a free-standing (110) film of 2 cation layers cut from tetragonal (P42/nmc) ZrO2 (indexed on a 3.6 × 3.6 × 5.2 Å cell, in-plane lattice relaxed, with areas as cut, bare, held to its symmetry) was studied in r2SCAN+rVV10 (remark: not checked against measurements; the film left that phase as it relaxed, and what it became depends on the search), where its cation interlayer distance d_1,2, counted from the surface and averaged over the two sides of the slab equals 2.720 Å. Within r2SCAN on r2SCAN+rVV10 geometries, a surface Ru atom (bonded to 9 Ru, and to Si of the adsorbate; level with the adsorbate-free surface's top heavy atom; one of 2 alike) beside reacted SiH2 (split into SiH (on Ru) and H (on Ru)) on clean Ru(0001) surface (adsorbed at an areal density of 0.99/nm²) (remark: other products may be lower) is found to have a Bader atomic charge q(Ru) in the electronic ground state of -0.26 e and a final-state partial charge on Ru from Bader analysis, including the charge of the core hole of -0.52 e. an antipolar Pbca Hf0.5Zr0.5O2 (010) slab in vacuum (6 cation layers) (indexed on a 10.0 × 5.2 × 5.1 Å cell, Hf and Zr in alternate planes, in-plane lattice relaxed, with areas as cut, bare) was studied in one-shot HSE06 on r2SCAN+rVV10 orbitals and geometries (remark: not checked against measurements; the k-mesh can miss a band edge), where its electron affinity χ referenced to the bulk CBM on the side with the higher vacuum level equals 4.16 eV and its electron affinity χ of the lower-E_vac face, referenced to the bulk conduction band minimum equals 3.33 eV. the removal of OH from gaseous InH(OH) to leave InH was studied in ωB97M-V//ωB97X-D3(BJ) (remark: not checked against measurements), where its bond dissociation energy (BDE) at 0 K equals 2.41 eV. Within r2SCAN-D4//PBE0-D3(BJ), the gas-phase reaction Zn(OtBu)2 + H2S → Zn(OtBu)(SH) + tBuOH (remark: not checked against measurements) is found to have a reaction enthalpy ΔHr at T = 298 K of -52.8 kJ mol⁻¹. Within r2SCAN, tetragonal (P42/nmc) HfO2 (clamped to the polar phase's (001) plane at -1% biaxial strain, in its own lowest orientation) (remark: the same calculation in r2SCAN+rVV10 missed its lab check) is found to have a ⟨ε^S⟩, static relative permittivity of 77.9, an out-of-plane static dielectric constant (constant strain, c axis in plane) of 120.2, a lowest principal static κ at fixed strain of 16.6, an intermediate principal clamped static permittivity ε^S of 96.8 and a largest principal static dielectric constant at fixed strain of 120.2. Within HSE06 (partly with r2SCAN force constants) + T-matrix and Boltzmann transport, Mg on Ge's site in zinc-blende GeSi in F-43m (ordered model, neutral, 2 unpaired electrons) (remark: the same calculation in r2SCAN missed its lab check; leaves out scattering by the defect's spin or reorientation; the change in the bonds probably reaches beyond the atoms calculated; rough, as its electronic state depends on the k-points; the real, disordered material conducts heat much less well) is found to have a defect density required to reduce the lattice thermal conductivity by 10% at 300 K of 2.5e+18 cm^-3 and a defect density required to reduce the lattice thermal conductivity by 50% at 300 K of 3.8e+19 cm^-3. Within ωB97X-D3(BJ), the bimolecular gas-phase exchange NbCl5 + Si2H6 → NbHCl4 + SiH3SiH2Cl is found to have a length of the new niobium–hydrogen bond in the first reaction product of 1.70 Å, a MBO of the newly formed Nb–H bond in product 1 of 0.95, a charge on Nb in the first product from Hirshfeld population analysis of 0.70 e, a Si-Cl distance (new bond, second product) of 2.06 Å, a Mayer bond order of the second product's new silicon–chlorine bond of 1.11 and a q(Si) (Hirshfeld, reaction site, second product) of 0.25 e. Within r2SCAN+rVV10, the band of the scissor of CH2 bonded to two C (one mode per cell) at the reacting site after the step O-H* + Ru(EtCp)(dmpd) → O-Ru(EtCp)* + Hdmpd (dmpd = 2,4-dimethylpentadienyl) on (101) surface of α-cristobalite SiO2 with 4.9 Q³ silanols/nm² (lateral cell size 1.6 nm²) (remark: such values missed their lab check in r2SCAN+rVV10; the product may have lower forms) is found to have a harmonic wavenumber of 1458 cm⁻¹. Within LAK ΔSCF on r2SCAN geometries, a Zn atom (with a share of the trapped electrons; neighbours O at 1.96, 2.05 and 2.05 Å; nearest metal In at 2.70 Å; 3.64 Å from the defect) at interstitial H (charge -1; as a hydroxyl; nearest metals Zn at 2.5 Å, In at 2.9 Å, Ga at 3.3 Å, Ga at 3.4 Å and Zn at 3.6 Å) in underdense amorphous InGaZnO4 of density 4.75 g/cm³ (remark: not checked against measurements; a learned potential made the glass; it may ionize in a larger cell; metals trap two of the electrons, and in HSE06 such forms are almost never as stable as charge +1; without the cell's charged background, about 0.2 eV higher per unit of positive charge) is found to have a ΔEB(Zn 2p) with respect to the pristine-film Zn average of -0.28 eV. Ni on In's site in bixbyite In2O3 in Ia-3 (charge 0, spin 1/2, on the In site with 6 O at a mean 2.18 Å, about Ci symmetry, nucleus: In with 6 O at 2.12 to 2.24 Å, 3.79 Å from the atom with the most spin, mean of 2 alike) was studied in HSE06 (remark: the isotropic part lacks core polarization), where its A_iso(¹¹⁵In) equals 24.9 MHz and its ¹¹⁵In anisotropic HF coupling A_aniso (A∥ = A_iso + 2A_aniso) equals -0.28 MHz. Within LAK on r2SCAN geometries, an O atom (bonded to 1 Ga and 3 Zn; 3.89 Å from the defect) at interstitial H (charge -1; as H on metal; nearest metals Zn at 1.7 Å, In at 1.9 Å, Zn at 2.3 Å, Zn at 2.9 Å and Ga at 3.1 Å) in amorphous In-Ga-Zn oxide (In:Ga:Zn = 1:1:2) (remark: such values missed their lab check; a learned potential made the glass; usually not the lowest form at this charge; includes a lasting rearrangement of the glass) is found to have a C_Q (e²qQ/h) of ¹⁷O of -1.01 MHz. (Sc, Ta) co-doped monoclinic Hf0.5Zr0.5O2 (P21/c) with 12.5% Sc and 12.5% Ta on the cation sites (fully relaxed, single Hf12Zr12Sc4Ta4O64 SQS) was studied in r2SCAN+rVV10 (remark: not checked against measurements), where its bulk modulus K (VRH) equals 177 GPa and its shear modulus G (VRH) equals 97 GPa. Within RPBE//r2SCAN+rVV10, the etch reaction Mo(s) + 4 CO(g) → Mo(CO)4(g) of Mo bulk in Im-3m (remark: only r2SCAN+rVV10 has a lab check's verdict) is found to have a total reaction energy per atom removed of -1.56 eV. An O atom (bonded to 3 In and 1 Zn; 3.05 Å from the defect) at an O vacancy holding one H (charge +1; as H on metal; the missing O was bonded to 2 In, 1 Ga and 1 Zn; nearest metals In at 2.1 Å, Zn at 2.2 Å, In at 2.2 Å, Ga at 2.4 Å and In at 3.6 Å) in amorphous oxide with a metal composition of In:Ga:Zn = 10:1:1 was studied in HSE06 on r2SCAN geometries (remark: such values missed their lab check; a learned potential made the glass), where its C_Q (e²qQ/h) of ¹⁷O equals -1.69 MHz. The B_Si defect in Si2CN4 in Aea2, #41 (μi = μi(pure element) for every species) was studied in r2SCAN with HSE06 band edges (remark: not checked against measurements), where its ΔHf (EF = E_VBM + Eg/2) equals 1.46 eV and its most stable charge state with the Fermi level at midgap equals -1 e. the SnClBr2 + Cl channel of gas-phase SnCl2Br2 dissociation was studied in B2GP-PLYP-D3(BJ)//ωB97X-D3(BJ) (remark: not checked against measurements), where its bond dissociation energy (BDE) at 0 K equals 3.43 eV. the SnS-type GeS monolayer (εxx = εyy = +4%, non-polar configuration with a and b of the polar phase) was studied in r2SCAN (remark: not checked against measurements), where its ΔE vs. the polar structure equals 1160.07 meV per 4-atom cell. Within HISS, N_2O≡Si dangling bond near the Si(001)/Si2N2O interface (3.5 angstroms inside the Si2N2O (amorphous) from interface 1) (remark: one site in one model; one charge is only metastable; the same calculation in HSE06 missed its lab check) is found to have a (+1/0) charge transition level above the Si VBM of -0.35 eV and a (0/-1) charge transition level above the Si VBM of 1.69 eV. Within r2SCAN on r2SCAN+rVV10 geometries, a surface Al atom (bonded to 3 N, and to N of the adsorbate; level with the adsorbate-free surface's top heavy atom) beside intact adsorbed pyridine on clean (10-10)-oriented AlN surface (adsorbed at an areal density of 1.08/nm²) is found to have a Bader atomic charge q(Al) in the electronic ground state of 2.40 e and a final-state partial charge on Al from Bader analysis, including the charge of the core hole of 2.69 e. Within transition-state theory on HSE06-D3(BJ)//r2SCAN+rVV10, the reaction [C2H3O2]* + MoCl5 → Cl* + [C2H3O2]MoCl4* at a full inhibitor layer of acetic acid (bound by AcOH + OH* → C2H3O2* + H2O; 5.7 per nm²) on wurtzite-structure (B4) CoO(0001) with 5.7 bridging OH per nm², standing in for the native oxide of cobalt (surface cell area 1.40 nm², p = 10 Pa) (remark: not checked against measurements; from a constrained structure, not a true saddle; its electronic state is in doubt; other bonds change too; with estimated vibrations) is found to have a log kb (base 10, backward reaction, s⁻¹) at 400 °C of 8.4. CH3CHO* on W(110) was studied in RPBE//rev-vdW-DF2 (remark: the same calculation in rev-vdW-DF2 missed its lab check), where its binding energy to the surface (negative if bound) equals -1.23 eV and its formation energy relative to CH4(g), H2O(g) and H2(g) equals 1.47 eV. The reaction Al* + F* + Hhfac(g) → Al(hfac)* + HF(g) at the added Al atom (originally bonded to 5 F) on α-AlF3 (01-12) surface with one additional AlF3 unit on it (lateral cell area of 1.92 nm²) was studied in rev-vdW-DF2//r2SCAN+rVV10 (remark: not checked against measurements; a state may be metastable), where its ΔE_rxn for the ligand-uptake step equals -0.42 eV. Mo(CO)6 on Ir(111) precovered with 0.25 ML O in fcc sites, (2×2) cell (molecular adsorbate, areal density 0.98 nm⁻²) was studied in r2SCAN+rVV10 (remark: not checked against measurements; partly dissociated, with a bond stretched by over 18%; at best metastable, as a reacted form is lower in r2SCAN+rVV10; a bond of the surface opens), where its ΔE_ads (negative means binding) equals -1.97 eV.